Relaxed structures from a DFT study of the In vacancy at the In core of the 90° Shockley partial in InP (F-43m)

They can include metastable forms and reference structures, such as a clean host or a free molecule. Learned potentials proposed many of the starting structures, and made any amorphous part.

The defect in the dipole's cell (In287P288, charge +1), relaxed in r2SCAN:
575
Lattice="20.4103 -20.5032 0.021 22.9027 20.5032 -0.0398 0 0 16.707" pbc="T T T"
P 21.232 -17.522 0.015
In 23.625 -16.654 0.027
P 16.285 -14.095 0.013
P 23.515 -14.097 0.013
In 18.704 -13.238 0.011
In 25.894 -13.194 0.007
P 11.419 -10.675 0.027
In 8.97 -6.364 0.022
In 30.705 -6.422 0.014
P 30.784 -3.856 0
P 37.702 -3.924 -0.004
P 8.895 -3.796 0.029
In 3.976 -2.984 0.02
In 1.139 0.429 0.017
P 36.884 2.935 -0.006
P 7.957 2.985 0
In 39.301 3.85 -0.023
P 17.416 6.404 -0.011
P 24.588 6.419 -0.016
P 31.878 6.357 0.037
In 34.305 7.244 -0.005
In 19.803 7.26 -0.018
In 27.01 7.264 -0.006
P 12.654 9.801 -0.018
P 19.835 9.818 -0.005
P 27.055 9.828 -0.008
In 15.048 10.639 0.024
In 22.23 10.686 -0.015
In 29.475 10.685 0.009
P 22.187 13.247 -0.018
P 29.456 13.253 -0.009
In 17.399 14.032 -0.009
In 24.592 14.101 -0.019
P 24.468 16.66 -0.032
In 19.65 17.497 -0.031
P 3.574 -0.442 0.094
In 8.317 0.427 0.098
In 31.858 3.777 0.107
P 15.011 13.186 0.081
In 33.188 -3.082 0.283
P 33.937 -0.611 0.898
P 36.011 -0.625 1.741
P 15.51 -0.265 1.753
In 11.759 0.663 1.869
In 13.928 3.903 1.931
In 12.679 -6.311 2.042
P 12.775 -3.735 1.963
In 15.277 -2.782 2.021
P 30.038 -0.492 1.994
P 22.922 -0.429 2.014
In 17.969 0.418 1.975
In 25.362 0.449 1.969
In 40.873 0.448 2.049
P 18.447 2.964 2.029
P 25.688 2.995 2.048
In 20.839 3.836 2.048
In 9.061 7.308 2.031
P 17.637 -17.508 2.095
In 20.047 -16.648 2.105
P 19.918 -14.095 2.098
P 27.089 -14.057 2.079
In 15.031 -13.272 2.102
In 22.322 -13.238 2.1
P 15.038 -10.692 2.097
P 22.287 -10.682 2.087
P 29.449 -10.659 2.076
In 31.863 -9.886 2.08
In 10.214 -9.775 2.118
In 17.464 -9.825 2.09
In 24.683 -9.814 2.088
P 17.519 -7.26 2.078
P 24.719 -7.259 2.077
P 31.848 -7.35 2.085
P 10.237 -7.188 2.108
In 19.943 -6.402 2.077
In 27.116 -6.409 2.078
P 27.221 -3.852 2.063
P 5.241 -3.817 2.116
P 20.091 -3.846 2.066
In 36.52 -3.138 2.099
In 22.511 -2.969 2.058
In 29.619 -3.034 2.083
In 7.664 -2.927 2.148
P 4.409 2.975 2.087
P 11.47 3.147 2.05
In 35.545 3.716 2.079
In 28.146 3.823 2.063
In 6.764 3.903 2.056
P 35.507 6.313 2.071
P 13.848 6.448 2.068
P 20.987 6.398 2.069
P 28.233 6.39 2.076
In 30.669 7.233 2.13
In 16.244 7.269 2.066
In 23.387 7.273 2.071
P 16.248 9.814 2.105
P 23.433 9.835 2.075
P 30.704 9.815 2.097
In 18.639 10.665 2.082
In 25.844 10.694 2.078
P 18.593 13.218 2.088
P 25.819 13.259 2.072
In 20.979 14.088 2.073
In 28.235 14.122 2.08
P 20.851 16.646 2.058
In 23.239 17.512 2.055
P 22.877 20.061 2.066
In 34.23 -6.531 2.215
In 4.831 0.434 2.154
P 33.029 2.885 2.246
P 7.305 -0.377 2.288
P 34.17 -3.994 2.405
In 32.344 0.417 2.64
P 12.395 -0.476 4.035
In 14.825 0.431 4.041
In 28.813 0.429 4.028
In 37.097 0.428 3.993
P 16.421 -3.797 4.123
P 23.679 -3.842 4.148
In 11.621 -2.95 4.1
In 18.886 -2.966 4.143
In 26.083 -2.978 4.148
P 19.272 -0.424 4.059
P 26.423 -0.432 4.111
P 39.583 -0.435 4.063
In 21.722 0.438 4.098
P 14.935 2.998 4.111
P 22.046 2.987 4.133
P 36.855 2.97 4.149
In 17.328 3.846 4.12
In 39.297 3.836 4.135
In 24.471 3.853 4.135
In 10.254 4.002 4.142
P 10.255 6.526 4.128
In 12.666 7.299 4.139
P 24.457 16.654 4.148
In 19.649 17.528 4.134
P 21.246 -17.521 4.192
In 23.641 -16.659 4.199
P 16.28 -14.108 4.184
P 23.514 -14.106 4.188
In 18.7 -13.247 4.184
In 25.903 -13.242 4.181
P 11.421 -10.686 4.198
P 18.678 -10.687 4.175
P 25.856 -10.693 4.175
In 28.248 -9.855 4.167
In 13.836 -9.779 4.177
In 21.091 -9.829 4.175
P 21.138 -7.271 4.163
P 28.248 -7.316 4.167
P 13.866 -7.194 4.16
In 30.662 -6.585 4.179
In 16.314 -6.362 4.152
In 23.542 -6.398 4.163
In 9.03 -6.269 4.198
P 30.641 -4.063 4.156
P 37.712 -3.899 4.2
P 9.059 -3.658 4.213
In 3.959 -2.989 4.195
P 3.604 -0.439 4.214
In 1.18 0.434 4.172
P 29.344 2.948 4.175
P 7.891 3.102 4.167
P 31.874 6.348 4.242
P 17.408 6.403 4.16
P 24.599 6.416 4.153
In 34.307 7.229 4.165
In 19.804 7.257 4.153
In 27.021 7.274 4.159
P 12.647 9.836 4.163
P 19.832 9.813 4.167
P 27.074 9.845 4.162
In 15.056 10.625 4.198
In 22.227 10.682 4.163
In 29.497 10.72 4.176
P 22.185 13.24 4.161
P 29.508 13.303 4.164
In 17.401 14.048 4.181
In 24.587 14.096 4.158
In 31.842 3.769 4.329
P 15.032 13.162 4.257
In 8.373 0.591 4.446
In 32.926 -3.118 4.483
P 32.246 -0.629 5.12
In 10.876 0.666 5.71
P 30.165 -0.627 5.939
P 36.131 -0.499 6.137
In 13.806 3.922 6.148
P 17.525 -7.251 6.238
In 19.95 -6.401 6.246
P 27.186 -3.886 6.248
P 20.095 -3.841 6.224
In 29.581 -3.121 6.23
In 22.518 -2.968 6.235
P 15.768 -0.464 6.225
P 22.886 -0.423 6.209
In 18.233 0.427 6.204
In 40.841 0.433 6.155
In 25.31 0.462 6.218
P 18.468 2.982 6.234
P 25.663 3.005 6.235
P 11.428 3.104 6.199
In 20.882 3.846 6.23
In 28.108 3.852 6.233
P 20.99 6.405 6.245
P 13.836 6.456 6.231
In 9.06 7.311 6.229
In 16.241 7.267 6.244
In 23.397 7.269 6.242
P 25.81 13.243 6.246
In 20.981 14.098 6.246
In 28.225 14.098 6.247
P 20.847 16.657 6.226
In 23.237 17.524 6.233
P 22.88 20.076 6.209
P 17.613 -17.518 6.267
In 20.032 -16.662 6.277
P 19.908 -14.105 6.275
P 27.088 -14.057 6.287
In 15.075 -13.229 6.274
In 22.314 -13.249 6.275
P 15.056 -10.662 6.261
P 22.279 -10.691 6.266
P 29.45 -10.654 6.261
In 31.86 -9.869 6.279
In 10.216 -9.784 6.286
In 17.481 -9.813 6.26
In 24.676 -9.824 6.26
P 24.707 -7.272 6.254
P 31.849 -7.33 6.291
P 10.233 -7.193 6.286
In 27.106 -6.438 6.256
In 12.673 -6.328 6.272
P 5.216 -3.847 6.277
P 12.738 -3.735 6.287
In 7.628 -2.952 6.282
In 15.258 -3.006 6.258
In 36.513 -3.047 6.272
In 4.685 0.432 6.347
P 4.401 2.983 6.277
In 35.64 3.84 6.279
In 6.763 3.901 6.275
P 28.221 6.412 6.256
P 35.558 6.4 6.256
In 30.654 7.259 6.305
P 16.245 9.81 6.288
P 23.432 9.829 6.25
P 30.698 9.834 6.272
In 18.641 10.656 6.255
In 25.844 10.681 6.251
P 18.601 13.207 6.26
In 34.241 -6.522 6.36
P 7.075 -0.445 6.4
P 33.217 2.94 6.427
P 34.194 -3.978 6.478
In 33.845 0.464 6.815
P 10.84 -0.369 8.16
P 26.61 -0.422 8.235
In 29.104 0.438 8.179
In 37.371 0.403 8.171
In 28.273 -9.798 8.346
P 21.136 -7.26 8.34
P 13.895 -7.242 8.338
P 28.302 -7.248 8.347
In 16.34 -6.417 8.344
In 23.544 -6.393 8.341
P 16.482 -3.856 8.331
P 37.702 -3.924 8.35
P 23.687 -3.831 8.327
In 18.933 -2.997 8.327
In 26.093 -2.953 8.329
In 11.318 -2.924 8.312
P 19.335 -0.454 8.315
P 39.764 -0.45 8.289
In 21.75 0.442 8.313
In 15.082 0.692 8.303
P 36.884 2.935 8.347
P 7.942 2.986 8.349
P 22.054 2.99 8.326
P 29.376 2.978 8.301
P 14.91 3.162 8.323
In 39.301 3.85 8.33
In 17.369 3.904 8.328
In 24.475 3.867 8.328
In 10.265 3.955 8.278
P 17.417 6.441 8.343
P 24.591 6.423 8.338
P 10.252 6.484 8.315
In 34.304 7.24 8.348
In 12.658 7.272 8.325
In 19.823 7.275 8.337
In 27.013 7.267 8.348
P 12.652 9.807 8.337
P 19.836 9.827 8.349
P 27.055 9.83 8.346
In 22.234 10.69 8.339
P 22.188 13.25 8.336
P 29.456 13.255 8.345
In 17.399 14.031 8.344
In 24.593 14.102 8.334
P 24.469 16.661 8.321
In 19.649 17.496 8.323
P 21.235 -17.521 8.369
In 23.628 -16.653 8.38
P 16.285 -14.095 8.367
P 23.516 -14.097 8.366
In 18.705 -13.239 8.365
In 25.894 -13.194 8.359
P 11.417 -10.679 8.38
P 18.677 -10.678 8.355
P 25.875 -10.647 8.351
In 13.844 -9.815 8.358
In 21.091 -9.821 8.353
In 8.969 -6.366 8.377
In 30.706 -6.424 8.368
P 30.784 -3.858 8.354
P 8.888 -3.795 8.384
In 3.976 -2.982 8.374
In 1.138 0.43 8.373
In 8.306 0.428 8.439
P 31.877 6.355 8.39
In 15.049 10.638 8.378
In 29.476 10.685 8.363
P 15.011 13.185 8.435
P 3.574 -0.44 8.453
In 31.857 3.776 8.46
In 33.188 -3.082 8.636
P 33.937 -0.611 9.252
P 36.01 -0.626 10.095
P 12.74 -3.755 10.33
P 30.035 -0.492 10.348
In 25.369 0.449 10.33
In 11.53 0.662 10.341
P 17.638 -17.508 10.449
P 27.086 -14.056 10.433
P 22.287 -10.681 10.441
P 29.447 -10.652 10.43
In 31.863 -9.887 10.441
In 17.466 -9.832 10.448
In 24.684 -9.814 10.442
P 31.848 -7.351 10.44
P 17.521 -7.266 10.447
P 24.718 -7.259 10.43
In 19.946 -6.409 10.433
In 27.116 -6.409 10.431
In 12.672 -6.341 10.403
P 27.221 -3.852 10.416
P 20.097 -3.848 10.428
In 15.254 -2.99 10.394
In 22.52 -2.969 10.415
In 29.619 -3.034 10.437
P 15.742 -0.444 10.412
P 22.927 -0.427 10.392
In 18.212 0.429 10.415
In 40.873 0.448 10.403
P 4.41 2.976 10.442
P 18.465 2.982 10.418
P 25.69 2.996 10.406
P 11.38 3.155 10.422
In 35.544 3.715 10.433
In 20.877 3.85 10.417
In 28.148 3.823 10.418
In 6.764 3.905 10.418
P 35.507 6.312 10.425
P 20.989 6.408 10.428
P 28.233 6.39 10.43
P 13.83 6.466 10.429
In 9.052 7.318 10.395
In 16.241 7.263 10.447
In 23.394 7.278 10.428
P 23.434 9.839 10.43
In 18.637 10.662 10.441
In 25.846 10.697 10.433
P 18.591 13.216 10.442
P 25.821 13.261 10.426
In 20.978 14.087 10.428
In 28.237 14.125 10.436
P 20.85 16.644 10.412
In 23.238 17.512 10.409
P 22.876 20.061 10.42
In 20.049 -16.647 10.459
P 19.919 -14.094 10.453
In 15.031 -13.274 10.456
In 22.323 -13.238 10.454
P 15.038 -10.694 10.453
In 10.212 -9.782 10.473
P 10.229 -7.193 10.465
P 5.242 -3.813 10.47
In 36.519 -3.138 10.452
In 7.663 -2.919 10.508
In 4.84 0.436 10.51
In 13.8 3.937 10.493
In 30.669 7.231 10.484
P 16.243 9.808 10.461
P 30.702 9.814 10.451
In 34.23 -6.532 10.57
P 7.321 -0.366 10.646
P 33.028 2.884 10.599
P 34.169 -3.995 10.758
In 32.342 0.417 10.993
In 37.097 0.428 12.346
P 12.388 -0.491 12.385
P 39.583 -0.436 12.417
In 28.814 0.429 12.385
P 21.247 -17.521 12.546
P 16.28 -14.108 12.539
P 23.514 -14.107 12.543
In 18.7 -13.247 12.539
In 25.904 -13.243 12.541
P 18.678 -10.687 12.534
P 25.856 -10.693 12.529
In 28.247 -9.854 12.526
In 13.837 -9.78 12.534
In 21.091 -9.829 12.529
P 21.138 -7.271 12.52
P 28.248 -7.316 12.521
P 13.868 -7.196 12.52
In 30.662 -6.584 12.534
In 16.314 -6.361 12.526
In 23.542 -6.398 12.517
P 30.641 -4.062 12.51
P 16.424 -3.797 12.524
P 23.679 -3.842 12.507
In 11.616 -2.966 12.5
In 18.889 -2.969 12.503
In 26.083 -2.979 12.503
P 19.285 -0.429 12.539
P 26.424 -0.432 12.472
In 1.183 0.434 12.525
In 21.73 0.438 12.491
P 29.345 2.948 12.53
P 14.928 2.99 12.521
P 22.048 2.987 12.506
P 36.856 2.97 12.502
P 7.882 3.101 12.532
In 17.324 3.841 12.534
In 39.297 3.836 12.489
In 24.472 3.853 12.495
P 17.404 6.399 12.529
P 24.6 6.416 12.509
P 10.25 6.547 12.491
In 34.307 7.229 12.52
In 12.668 7.294 12.536
In 19.8 7.255 12.52
In 27.021 7.274 12.514
P 12.648 9.832 12.523
P 19.83 9.811 12.523
P 27.074 9.845 12.517
In 22.226 10.681 12.52
In 29.496 10.719 12.531
P 22.184 13.24 12.515
P 29.507 13.303 12.519
In 17.401 14.048 12.537
In 24.587 14.096 12.513
P 24.458 16.654 12.501
In 19.649 17.527 12.488
In 23.644 -16.659 12.556
P 11.421 -10.687 12.553
In 9.029 -6.271 12.561
P 37.712 -3.9 12.553
P 9.055 -3.661 12.569
In 3.959 -2.988 12.55
P 3.608 -0.438 12.566
In 14.8 0.428 12.633
In 10.229 4.03 12.556
P 31.874 6.348 12.596
In 15.056 10.624 12.559
P 15.032 13.162 12.611
In 31.842 3.769 12.683
In 32.926 -3.117 12.836
In 8.417 0.595 12.81
P 32.247 -0.629 13.473
In 10.92 0.67 14.113
P 30.166 -0.627 14.293
P 36.131 -0.499 14.491
In 40.841 0.433 14.507
P 11.468 3.113 14.548
P 17.613 -17.519 14.621
In 20.031 -16.662 14.63
P 19.908 -14.106 14.629
P 27.09 -14.059 14.644
In 15.075 -13.227 14.628
In 22.314 -13.249 14.63
P 15.056 -10.661 14.618
P 22.279 -10.692 14.62
P 29.45 -10.652 14.62
In 31.861 -9.868 14.638
In 10.218 -9.777 14.642
In 17.479 -9.805 14.618
In 24.676 -9.825 14.614
P 24.707 -7.272 14.608
P 31.849 -7.329 14.645
P 10.243 -7.187 14.642
P 17.524 -7.245 14.606
In 19.948 -6.395 14.603
In 27.106 -6.438 14.611
In 12.684 -6.3 14.632
P 27.187 -3.887 14.603
P 5.217 -3.846 14.631
P 20.089 -3.84 14.589
P 12.786 -3.719 14.649
In 29.581 -3.121 14.584
In 22.51 -2.969 14.593
In 36.513 -3.047 14.626
In 7.629 -2.945 14.643
In 15.298 -2.779 14.63
P 22.889 -0.426 14.589
In 17.988 0.4 14.623
In 25.308 0.461 14.581
P 4.399 2.981 14.635
P 18.447 2.954 14.619
P 25.663 3.004 14.593
In 20.839 3.831 14.597
In 35.64 3.841 14.633
In 6.761 3.898 14.644
In 28.108 3.852 14.589
P 13.844 6.404 14.594
P 20.987 6.394 14.602
P 28.222 6.412 14.61
P 35.558 6.401 14.61
In 9.062 7.313 14.604
In 16.229 7.258 14.625
In 23.388 7.264 14.598
P 16.245 9.806 14.643
P 23.431 9.826 14.604
P 30.7 9.835 14.626
In 18.639 10.653 14.614
In 25.842 10.68 14.605
P 18.601 13.205 14.614
P 25.81 13.242 14.599
In 20.98 14.097 14.6
In 28.224 14.099 14.603
P 20.847 16.657 14.58
In 23.237 17.524 14.587
P 22.881 20.075 14.56
In 34.241 -6.521 14.714
In 4.696 0.429 14.698
In 13.908 3.839 14.712
In 30.655 7.26 14.66
P 34.194 -3.978 14.832
P 7.088 -0.436 14.751
P 33.217 2.94 14.781
P 15.541 -0.268 14.897
In 33.846 0.465 15.169
P 10.807 -0.391 16.507
In 29.106 0.438 16.533
In 37.372 0.404 16.524
P 26.615 -0.424 16.59
P 39.765 -0.45 16.642
In 10.298 3.925 16.639
P 18.677 -10.677 16.708
P 25.875 -10.647 16.705
In 13.845 -9.803 16.712
In 21.09 -9.82 16.706
In 28.273 -9.797 16.703
P 21.136 -7.261 16.695
P 13.9 -7.234 16.693
P 28.302 -7.247 16.702
In 16.332 -6.361 16.697
In 23.543 -6.394 16.695
P 16.46 -3.815 16.685
P 23.686 -3.833 16.681
In 18.901 -2.973 16.682
In 26.091 -2.954 16.683
In 11.337 -2.934 16.654
P 19.28 -0.439 16.665
In 21.686 0.439 16.666
P 14.957 2.725 16.687
P 22.044 2.984 16.678
P 29.377 2.978 16.655
In 17.199 3.847 16.677
In 24.46 3.862 16.68
P 10.268 6.466 16.67
In 12.679 7.261 16.676
